According to r2SCAN, non-centrosymmetric orthorhombic Pca21 HfO2 with S on 1.56% of the anion positions (stress-free, Hf32O63S cell, lowest unconstrained path found for polarization reversal in 32 formula units) (remark: not checked against measurements) has a switching barrier of 48.4 meV per formula unit. At the RPBE//r2SCAN+rVV10 level, the reaction 1/2 H2(g) → H(surface) on initially clean bixbyite In2O3(111) with 20.3 adsorbed H atoms per nm² (1.78 nm² cell) (remark: not checked against measurements; a rebuilt layer, which a real surface needn't reach; electrons probably enter the slab's conduction band, so it's sensitive to the cell and method) shows a mean reaction energy (from 13.5 per nm² up to this coverage) of 0.44 eV. According to RPBE on rescaled r2SCAN geometries, a free-standing (11-20) slab, 1.05 nm thick, of trigonal Pd2Al3 intermetallic [P-3m1] (5 atomic layers, 300 K, current along [1-100]) (remark: not checked against measurements) has a ballistic conductance per width (Fermi level shifted by -0.2 eV) of 8.01 G₀/nm, a ballistic conductance per width (Fermi level shifted by -0.1 eV) of 7.10 G₀/nm, a ballistic conductance per width (Fermi level shifted by +0.1 eV) of 6.28 G₀/nm and a ballistic conductance per width (Fermi level shifted by +0.2 eV) of 5.87 G₀/nm. According to HSE06-D3(BJ)//r2SCAN+rVV10, the reaction O-H* + SiH3Me → O-SiH2Me* + H2 (first ligand exchange) on α-cristobalite SiO2(101) with 4.9 single silanols per nm² (1.63 nm² cell) has a calculated gap of the thin slab with its surface states (before the step) of 7.75 eV, a highest occupied level of the slab (before the step, relative to vacuum) of -9.19 eV, a lowest unoccupied level of the slab (before the step, relative to vacuum) of -1.44 eV, a calculated gap of the thin slab with its surface states (at the transition state) of 6.06 eV, a calculated gap of the thin slab with its surface states (after the step, with any gaseous product gone) of 7.43 eV and a highest occupied level of the slab (after the step, with any gaseous product gone, relative to vacuum) of -8.59 eV. At the LAK on r2SCAN geometries level, β-Ga2O3 (C2/m) with Ta on 4.17% of the Ga sites (1.6×10²¹ cm⁻³) (periodic array of neutral dopants, site beside 6 O, at the undoped r2SCAN lattice, site symmetry m, no spin-orbit coupling) (remark: the same calculation in HSE06 missed its lab check) shows a rise of the absorption edge (undoped host with as many electrons in rigid bands) of 1.350 eV, an optical effective mass (undoped host with as many electrons in rigid bands) of 0.483 m_e and a unscreened plasma energy (undoped host with as many electrons in rigid bands) of 2.13 eV. According to r2SCAN ΔSCF on r2SCAN+rVV10 geometries, a surface O atom (bonded to H and 2 La; accepting an H bond from O; 0.2 Å above the adsorbate-free surface's top heavy atom) beside intact adsorbed MeOH on hydroxylated hexagonal La2O3(0001), with 10.0 OH per nm² (coverage 0.83 per nm²) (remark: its lab check passed, but had no case like this; one of several forms of this termination; the surface is metastable, as it has a lower form; the substrate's O line converged slowly; a bond of the surface opens) has an initial-state part of the O 1s shift (relative to the substrate's own line) of 1.27 eV. At the r2SCAN level, the W interstitial in corundum (Al2O3) (net spin 1 μB at charge +1 and 0 μB at charge 0) (remark: such energies were too low in their lab check) shows a vertical emission energy if radiative (electron capture at charge +1) of 0.63 eV, a vertical photoionization energy (electron release from charge 0) of 2.80 eV, a vertical emission energy if radiative (hole capture at charge 0) of 4.36 eV and a vertical photoionization energy (hole release from charge +1) of 6.52 eV. According to PBEsol (partly with r2SCAN force constants) + T-matrix and Boltzmann transport, Si on the Zn site in zinc blende SeZn [F-43m] (charge +2, no free-carrier scattering, 1e20 defects/cm³) (remark: the same calculation in r2SCAN missed its lab check on dopants that give free carriers) has a mean phonon-defect scattering rate from the mass change alone (0.5 THz) of 0.0064 ns⁻¹, a mean phonon-defect scattering rate from the mass change alone (1 THz) of 0.13 ns⁻¹, a mean phonon-defect scattering rate from the mass change alone (1.5 THz) of 1.2 ns⁻¹, a mean phonon-defect scattering rate from the mass change alone (2 THz) of 8.8 ns⁻¹ and a mean phonon-defect scattering rate from the mass change alone (3 THz) of 31 ns⁻¹. According to r2SCAN+rVV10, the removal of one surface atom as GaF3(g) on GaN(10-10), with one NH2 on each top Ga and one H on each top N, after adsorbing 8.1 HF per nm² (0.99 nm² cell) (remark: not checked against measurements; an upper bound) has a removal energy (at the easiest site found, with any ligands taken from the surface) of 4.56 eV. At the r2SCAN with semicore states level, a Zn atom (bonded to 4 O at 1.94 to 2.02 Å) in amorphous In-Ga-Zn oxide (In:Ga:Zn = 3:1:1) (defect-free, quenched sample 5) (remark: such values missed their lab check; a learned potential made the glass) shows a quadrupole coupling C_Q of ⁶⁷Zn of 25.5 MHz. At the RPBE//rev-vdW-DF2 level, the reaction N2O* → NO* + N* on Rh(111) precovered with 9.9 O per nm² (1.01 nm² cell) (remark: the barrier may be far too high, as the path may not begin at the reactant's lowest pose; the layer rearranges into a higher form than its reference, and a lower one may exist; the search may have missed a lower arrangement of the layer; the saddle is mainly another motion than the bond's breaking; it binds differently on the clean surface) shows an energy of the transition state less that on the clean surface, both relative to the gas of 1.35 eV. According to r2SCAN, a Zn atom (bonded to 5 O; to 4 O without the defect; 3.55 Å from the defect) at an O vacancy (charge +2; the missing O was bonded to 2 Ga and 2 Zn; nearest metals Zn at 2.1 Å, Ga at 2.2 Å, Ga at 2.5 Å, Zn at 2.6 Å and Zn at 3.1 Å) in a-Ga-Zn-O (cation ratio Ga:Zn = 1:2) (remark: not checked against measurements; a learned potential made the glass; includes a lasting rearrangement of the glass; without the cell's charged background, about 0.2 eV higher per unit of positive charge; with the core hole its sign may differ) has an initial-state Zn 1s binding-energy shift (relative to its element's mean in the defect-free film) of -0.22 eV and an initial-state Zn 1s binding-energy shift (relative to the same atom without the defect) of 0.00 eV. At the r2SCAN level, an In atom (bonded to 6 O; 3.61 Å from the defect) at interstitial H (charge -1; as H on metal; nearest metals Ga at 1.8 Å, In at 1.9 Å, In at 3.0 Å, In at 3.6 Å and In at 3.7 Å) in a-In-Ga-O (cation ratio In:Ga = 1:1) (remark: such values missed their lab check, which had only other elements; a learned potential made the glass; usually not the lowest form at this charge; includes a lasting rearrangement of the glass) shows a quadrupole coupling C_Q of ¹¹⁵In of 242 MHz and a field-gradient asymmetry η of 0.45. At the r2SCAN level, a defect pair of Al on the Ge site and P on the Ge site in α-quartz GeO2 (charge 0, C1 symmetry, local vibrational mode: the 6th highest of 12, in a phonon gap) shows a share of the mode's kinetic energy (on the defect's P) of 0.27, a share of the mode's kinetic energy (on an O 1.56 Å from the defect's P) of 0.22, a share of the mode's kinetic energy (on an O 1.55 Å from the defect's P, the higher in share of 2 such) of 0.20, a share of the mode's kinetic energy (on an O 1.50 Å from the defect's P) of 0.07, a share of the mode's kinetic energy (on an O 1.55 Å from the defect's P, the lower in share of 2 such) of 0.05 and a share of the mode's kinetic energy (on a nearby Ge, the higher in share of 2 such) of 0.04. At the HSE06 level, Co on the Ti site in anatase O2Ti [I41/amd] (charge -1, spin 2, about Cs symmetry, nucleus: O with 2 Ti at 1.86 to 1.94 Å and 1 Co at 1.99 Å, 1.99 Å from the atom with the most spin, mean of 2 alike) shows a principal ¹⁷O hyperfine value (smallest in size) of -12.9 MHz, a principal ¹⁷O hyperfine value (middle in size) of -15.6 MHz, a principal ¹⁷O hyperfine value (largest in size) of -23.0 MHz and a core-polarization part of the isotropic ¹⁷O hyperfine coupling of 2.73 MHz. According to r2SCAN, a defect pair of C on the O site and Y on the Zr site in monoclinic O2Zr (charge +3, at a 3-fold site of O, C1 symmetry, local vibrational mode: the 3rd highest of 3) (remark: its lab check passed, but had no case like this) has an isotope shift of the harmonic wavenumber (¹³C in place of ¹²C at the defect's C) of -4.7 cm-1. According to HISS, interstitial O in amorphous In-Ga-Zn oxide (In:Ga:Zn = 2:1:3) (at a site where it rests at charge 0 as a peroxide ion, with O bonded to Zn at 2.01 Å, Ga at 2.13 Å, Zn at 2.39 Å, and O bonded to Zn at 1.98 Å, Zn at 2.09 Å, In at 2.50 Å) (remark: a learned potential made the glass; not checked against measurements, and a related check on crystals missed; one site in one model; includes a lasting rearrangement of the glass) has a transition level below conduction band (0/-2) of 0.81 eV and a transition level above valence band (0/-2) of 2.19 eV. According to r2SCAN molecular dynamics, the recoil ejection of S from the surface of initially bare Cu(111), then modified (added S: 9.1 per nm²) (kick along the outward normal to the S atom, which has 3 S-Cu bonds to the surface and is outermost, 0.66 nm² cell at 0 K) (remark: this method missed its lab check on differences between elements' cohesive energies) has a threshold recoil energy of 6.70 eV and a ratio of the threshold recoil energy to the frozen-atom removal energy of 1.10. At the HSE06 level, an added Si atom (bonded to 3 C at 1.86 to 1.88 Å; 2.4 Å into the 4H-SiC from the interface) at Si on C's site (charge +4; 2.4 Å into the 4H-SiC from the interface) in a stack of SiO2/4H-SiC(11-20) (remark: one small model of the interface; includes a wider rearrangement of the stack; atoms move off their sites) shows an intrinsic-atomic-orbital (IAO) charge of Si (ground state) of 0.75 e. At the HSE06 (relaxed in HSE06) level, H interstitial defect in amorphous InGaZnO4 (168-atom sample no. 5, Fermi level at the conduction band minimum, against ½H2) (remark: a learned potential made the glass; not checked against measurements) shows a formation energy at the most stable site (charge -1, counting only the hydride at -1) of 0.43 eV. At the r2SCAN level, Al on B's site next to N on B's site in h-BN [P63/mmc] (at the measured lattice, charge 0) shows a Bader charge of B (one atom 3.8 Å from the defect's centre) of 2.22 e and a Bader charge of B (one atom 4.0 Å from the defect's centre) of 2.21 e. At the r2SCAN level, Hf on the Si site in orthorhombic nickel silicide (Ni2Si) [Pnma] (remark: not checked against measurements) shows a solution energy (against bulk Hf and bulk Si) of 1.03 eV. According to B2GP-PLYP-D3(BJ)//ωB97X-D3(BJ), the gas-phase dissociation W(C2Me2)(CO)5 → W(CO)5 + MeC≡CMe (C2Me2: 2-butyne) (remark: not checked against measurements) has a bond dissociation energy at 0 K of 1.44 eV. At the TASK on r2SCAN geometries level, Hf-substituted anatase TiO2 (I41/amd) ([Hf] = 1.8×10²¹ cm⁻³, 6.25% of Ti sites) (periodic array of neutral dopants, at the undoped r2SCAN lattice, no spin-orbit coupling) (remark: not checked against measurements) shows a band velocity relative to the undoped band's (corrected for the array's band folding, conduction band, at the level that one electron per dopant would reach) of 1.02, a spectral weight kept by the unfolded band (conduction band, at the level that one electron per dopant would reach) of 92 %, a share of the band on Hf (conduction band, at the level that one electron per dopant would reach) of 0.3 % and a share of the band on the replaced atom before doping (conduction band, at the level that one electron per dopant would reach) of 6.0 %. At the r2SCAN+rVV10 level, single-layer α-In2Se3-structured Al2SeTe2 with atomic planes Te/Al/Se/Al/Te from the bottom up (uniform polarization reversal at fixed lattice, at the transition state) (remark: not checked against measurements) shows a Al-Se distance (Al with 4 neighbors) of 2.32 Å, a shortest Al-Te distance (Al with 4 neighbors) of 2.64 Å and a longest Al-Te distance (Al with 4 neighbors) of 2.66 Å. According to HSE06+D3(BJ), an O vacancy with added 2 H near the interface of amorphous Al2O3 on monolayer WSe2 (1.7 Å into the amorphous Al2O3 from interface 1) (remark: one site in one model; a lower structure may be missing; includes a wider rearrangement of the stack; not checked against measurements) has a binding energy (positive if bound) relative to 2 free H atoms (charge +2 before and after) of 6.34 eV and a binding energy (positive if bound) relative to 2 free H atoms (Fermi level at the VBM of monolayer WSe2) of 6.34 eV. At the HSE06 ΔSCF level, an O atom (bonded to 3 Al at 1.74 to 1.84 Å; 3.3 Å from the defect's centre; 1.4 Å into the amorphous Al2O3 from the interface at the N face (000-1) of Al0.25Ga0.75N) at an N dangling bond (backed by two Ga and one Al) with O in place of the N (charge 0; 1.2 Å into the Al0.25Ga0.75N from the interface at the N face (000-1) of Al0.25Ga0.75N) in a stack of Al2O3 on (0001)-oriented Al0.25Ga0.75N (remark: atoms' shifts narrowly missed their lab check; one small model of the interface; the glass has partly ordered) shows a core-level O 1s binding-energy shift (relative to the same atom without the defect) of -0.06 eV. At the rev-vdW-DF2 level, the reaction H2* → 2 H* on Ru(10-15) precovered with 3.0 tmm per nm² (1.35 nm² cell, tmm: trimethylenemethane) (remark: this method missed its lab check on clean surfaces' barriers; the search may have missed a lower arrangement of the layer; no saddle was found on the path) shows an energy of the proposed path's top above the adsorbed reactant of 0.06 eV, an energy of the proposed path's top above the separately adsorbed products of 0.69 eV, an energy of the proposed path's top relative to the gas-phase reactant of -0.26 eV and an energy of the proposed path's top less that on the clean surface, both relative to the gas of 0.24 eV. According to harmonic transition-state theory on rev-vdW-DF2, the reaction Ir(MeCp)(chd)* → Ir(MeCp)* + chd* on Ir(111) precovered with 1.2 (MeCp) per nm² (1.61 nm² cell, chd: 1,3-cyclohexadiene) (remark: this method missed its lab check on clean surfaces' barriers; the path may rise further; only an estimate, as no saddle converged; may be too fast, as any rise to the separated fragments isn't counted) has a log10 of the forward rate constant in s⁻¹ (200 °C) of 2.8, a log10 of the forward rate constant in s⁻¹ (300 °C) of 4.4 and a log10 of the forward rate constant in s⁻¹ (400 °C) of 5.6. At the CCSD(T)//ωB97X-D3(BJ) level, the gas-phase dissociation Mg(NH2)(NEt2) → Mg(NEt2) + NH2 (remark: not checked against measurements) shows a bond dissociation energy at 0 K of 3.67 eV. According to r2SCAN+rVV10, one N2 molecule in a-HfAl2O5 (remark: not checked against measurements; a learned potential made the glass; for the intact gas, which may also react with the glass; in some cells counted from a lower form of the glass) has a solution energy at the lowest site (from the free gas, negative if bound, median over 5 cells) of 0.81 eV and a solution energy at the lowest site with zero-point energy (from the free gas, negative if bound, median over 5 cells) of 0.88 eV. According to r2SCAN+rVV10, one O atom on free-standing monolayer h-BN with a 21.8° tilt grain boundary of pentagons and heptagons containing B–B bonds (the relaxed defect's two sides differ, and one is called the upper, where it lands from below) has a height above the sheet's mid-plane of -1.24 Å, a Bader charge of O of -1.61 e, a magnetic moment in the PAW sphere of O of 0.00 μB, a shortest distance from the guest O to the sheet's B of 1.38 Å, a largest displacement of an atom of the sheet of 1.42 Å and a net spin moment of 0.00 μB.